According to r2SCAN+rVV10, the reaction Si-O + H2O → Si-OH + H-O of one molecule with one Si-O bond in normal-density SiO2 continuous random network generated by bond switching (at the bond site of the lowest-energy saddle point identified) (remark: barely checked against measurements; the glass is a bond-switching model; probably about 0.2 eV too low, to judge by coupled cluster on molecules; the attacked bond doesn't fully break) has a transition-state energy above the molecule's lowest state beside the bond of 0.89 eV.
According to HSE06-D3(BJ)//r2SCAN+rVV10, the reaction Si-H* + MoO2Cl2 → Si-(MoO2Cl2·H)* on H/Si(100)-(2×1) at one H per dimer atom (1.18 nm² periodic slab model) (remark: r2SCAN+rVV10 missed its lab check on barriers; a lower, reacted state exists) has a transition-state energy relative to the adsorbed state of 0.70 eV.
According to r2SCAN+rVV10, the reaction O-H* + Ru(EtCp)2 → O-Ru(EtCp)* + EtCpH (Ru(EtCp)2 = bis(ethylcyclopentadienyl)ruthenium) on amorphous Al2O3 with 7.2 OH per 100 Å² of surface (1.11 nm² periodic slab model) (remark: this method missed its lab check on barriers; includes a surface proton's move; one patch of a glass that a learned potential made; the slab has a lower form) has a transition-state energy relative to the adsorbed state of 2.02 eV.
According to rev-vdW-DF2 on r2SCAN+rVV10 geometries, the reaction Ti-O + H2O → Ti-OH + H-O of one molecule with one Ti-O bond in amorphous phase of TiO2 (at a typical Ti–O–Ti linkage of 155°, breaking bond 1.77 Å, target Ti bonded to 6 O, leaving O to 2 Ti) (remark: barely checked against measurements; a learned potential made the glass; other bonds change too; probably about 0.2 eV too low, to judge by coupled cluster on molecules; the search is unsure in glasses with a metal; includes the molecule's move from another atom, where it may react more easily; the attacked bond doesn't fully break) has a transition-state energy above the molecule's lowest state beside the bond of 0.83 eV.
According to RPBE//r2SCAN+rVV10, the reaction C2H5O* + H2 → EtOH + H* at a full inhibitor layer of ethanol (bound by EtOH → C2H5O* + ½ H2; 4.7 per nm²) on clean (111) surface of copper (1.48 nm² periodic slab model) (remark: r2SCAN+rVV10 missed its lab check on layers' densities and losses) has a transition-state energy relative to the adsorbed state of 0.68 eV, a ΔETS (vs. separated reactants) of 0.69 eV, a reaction energy from the separated reactants to the adsorbed products of -0.30 eV, an overall energy change of reaction from isolated reactants to isolated products of -0.91 eV and a desorption energy of the gaseous by-product of -0.62 eV.
At the rev-vdW-DF2//r2SCAN+rVV10 level, the etch step *WI + *I → WI2(g) (the W is an adatom, and takes I from the terrace) on W(110) with 3.5×10¹⁴ cm⁻² I adsorbed on the terrace (in-plane supercell area: 1.13 nm2) (remark: not checked against measurements; another form of the site takes a further ligand with no barrier) shows an energy barrier of 0.17 eV and a reverse barrier height referenced to the adsorbed products of 0.17 eV.
According to HSE06-D3(BJ)//r2SCAN+rVV10 with a ωB97M-V cluster correction, the reaction SiHCl3(g) → SiHCl2* + Cl* (dissociative adsorption) at the two atoms of one dimer (bare Ge and bare Ge) on otherwise H-terminated Si0.75Ge0.25(001)-(2×1), coherently strained to Si (−1.0% strain) (2.36 nm² simulation cell) (remark: r2SCAN+rVV10 missed its lab check on barriers; one random arrangement of the alloy) has a forward reaction barrier from the adsorbed state of 0.50 eV, a relative energy of the transition state (zero = separated reactants) of -0.03 eV, a reverse activation energy of 1.79 eV and an overall energy barrier (largest rise from any state to a later one) of 0.50 eV.
At the r2SCAN+rVV10 level, the reaction N-Hf(NMe2)3* + NH3 + NH3 → N-Hf(NH2)(NMe2)2* + HNMe2 + NH3 (co-reactant's ligand exchange; following N-H* + Hf(NMe2)4 → N-Hf(NMe2)3* + HNMe2; the grafted Hf is bonded to one NH and one NH2 of the surface) on β-Si3N4(0001) surface with 6.0 NH2/nm² and 6.0 NH/nm² (1.50 nm² simulation cell) (remark: this method missed its lab check on barriers) shows a forward reaction barrier from the adsorbed state of 1.10 eV, a relative energy of the transition state (zero = separated reactants) of -0.02 eV, an Eb,rev referenced to the adsorbed products of 0.52 eV and an overall activation energy, largest rise from any state to a later one, with desorption included of 1.30 eV.
According to rev-vdW-DF2//r2SCAN+rVV10, the etch step PF3(g) → F (on 1 Hf) + PF2 (on 2 Hf and 1 O) (PF3 breaking its P-F bond) on clean m-HfO2(-111) (in-plane supercell area: 1.31 nm2) (remark: not checked against measurements; the path starts from an adduct; the saddle covers only a later part of the step) has an intrinsic barrier from the adsorbed state of 0.03 eV, an apparent activation barrier relative to the separated reactants of -1.09 eV and an overall barrier (largest rise from any state to a later one) of 0.03 eV.
At the RPBE//r2SCAN+rVV10 level, the etch step *GaF3 + HCl(g) → *GaF3-Cl + H (on 1 O) (HCl splitting its H-Cl bond) on fluorinated β-Ga2O3(010), with 2.9 terminal F and 8.7 bridging F per nm² (lateral cell size: 1.37 nm²) (remark: not checked against measurements; the surface is metastable, as it has a lower form) shows a ΔE‡ relative to the adsorbed reactants of 1.41 eV and a transition state energy ETS referenced to the free reactants of 1.39 eV.
According to rev-vdW-DF2//r2SCAN+rVV10, the reaction O-H* + AlCl3 → O-AlCl2* + HCl (first ligand exchange) on hydroxylated h-La2O3(0001) with 10.0 OH/nm² (1.20 nm² simulation cell) (remark: r2SCAN+rVV10 missed its lab check on barriers; the saddle may be that of another motion) has an activation energy from an intermediate of 1.26 eV, a relative energy of the transition state (zero = separated reactants) of -2.59 eV, a barrier for the back reaction out of an intermediate of 1.03 eV and an overall activation energy, largest rise from any state to a later one, with desorption included of 1.62 eV.
At the ωB97M-V//r2SCAN+rVV10 level, the reaction C2H3O2* + H2 → AcOH + H* at a full inhibitor layer of acetic acid (bound by AcOH + OH* → C2H3O2* + H2O; 4.5 per nm²) on hydroxylated m-ZrO2(-111) with 4.5 bridging OH/nm² (1.33 nm² periodic slab model) (remark: r2SCAN+rVV10 missed its lab check on layers' densities and losses; an unconfirmed saddle) shows a transition-state energy relative to the adsorbed state of 1.33 eV and a ΔETS (vs. separated reactants) of 1.08 eV.
According to r2SCAN+rVV10, the reaction N-H* + MoCl5 → N-MoCl4* + HCl on AlN(0001), with NH2 on three in four of the top Al atoms and NH3 on the rest (1.00 nm² cell) (remark: this method missed its lab check on barriers; a lower path may exist; a proton moves first, over the path's highest saddle; includes a surface proton's move; other bonds change too; the polar slab has an unscreened field) has a transition-state energy relative to the adsorbed state of 0.69 eV.
According to RPBE//r2SCAN+rVV10, the reaction AsH3(g) → AsH2* + H* (dissociative adsorption) at the two atoms of one dimer (bare Si and bare Si) on clean 2×1-reconstructed Si(001) surface with one C atom at the nearest like surface site to which the reaction site is not bonded (2.36 nm² simulation cell) (remark: r2SCAN+rVV10 missed its lab check on barriers) has a forward reaction barrier from the adsorbed state of 0.54 eV, a relative energy of the transition state (zero = separated reactants) of 0.11 eV and a reverse activation energy of 2.04 eV.
According to RPBE//r2SCAN+rVV10, the etch step (*Ge)(*GeH)(*Si)SiH + H2O(g) → (*Ge)(*GeH)SiH(OH) + *SiH (H2O breaking the Si-Si back bond) on Si0.5Ge0.5(100)(2×1) with two H per dimer (one on each atom) (attack on the 2.36 Å bond of Si, initial distances to H, Si, Ge and Ge of 1.49, 2.36, 2.40 and 2.45 Å respectively, 1.22 nm² slab cell) (remark: r2SCAN+rVV10 missed its lab check on barriers; one random arrangement of the alloy) has a ΔE‡ relative to the adsorbed reactants of 1.54 eV, a transition state energy ETS referenced to the free reactants of 1.66 eV, a reverse activation energy of 1.42 eV and an overall energy barrier (largest rise from any state to a later one) of 1.66 eV.
According to RPBE//r2SCAN+rVV10, the reaction Cl* + H* → HCl(g) (recombinative desorption) at the two atoms of one dimer (Si-Cl and Si-H) on otherwise H-covered Si(001)-2×1, with one P atom just under the site (2.36 nm² cell) (remark: r2SCAN+rVV10 missed its lab check on barriers) has an activation energy Ea of 1.85 eV, an Eb,rev referenced to the adsorbed products of 0.25 eV and an overall activation energy, largest rise from any state to a later one, with desorption included of 1.85 eV.